Simulation summary

(110)-oriented full-Heusler Co2FeAl surface
functional: RPBE
work function φ: 4.58 eV

KSr2Si3O8(OH) in P-1
functional: DFT (r2SCAN)
enthalpy of formation: -2.89 eV/atom

(211)-oriented MgPdAl surface in Imma
functional: DFT (r2SCAN)
work function φ: 4.25 eV

Y3SiO in Pnma
functional: DFT (r2SCAN)
remark: the magnetic order is undecided
magnetization M: 0.20 Bohr magnetons per atom

HgGeS in P21/m, V_S⁰ center
functional: DFT (r2SCAN)
change in net spin moment caused by a single vacancy: 0.00 μB

Y3Hf2N4 in C2/m
functional: DFT (r2SCAN)
density ρ: 8.34 g/cm³
energy relative to the most stable decomposition products: 46 meV per atom
E_coh: 6.66 eV/atom
N(E_F): 0.27 per eV per atom

Sc4PtTe in P21/m
functional: DFT (r2SCAN)
remark: the magnetic order is undecided
magnetization M: 0.07 Bohr magnetons per atom

2H-SiC in P63mc, N on C's site
functional: a hydrogen-like model (on r²SCAN's band mass)
remark: a hydrogen-like estimate
donor ionisation energy E_C − E_D calculated with HSE06: 0.05 eV
depth of the deepest CTL from the closest band edge (HSE06 hybrid functional): 0.05 eV